Computed values

Crystal & Space group & Case & Theory & Relaxed interlayer distance between layers 1 and 2 from the top [Å] & Relaxed interlayer distance between layers 2 and 3 from the top [Å] & Relaxed interlayer distance between layers 3 and 4 from the top [Å] \\
\hline
PtAl & P213 & free-standing (100) slab, 1.22 nm thick,, 10-atomic-layer slab, both surfaces Al/Pt-terminated and cut 0.92 Å above the next Al/Pt layer, ordered H adlayer on the top surface at 4.2 atoms/nm² & r2SCAN meta-GGA & 0.811 & 1.594 & 0.889 \\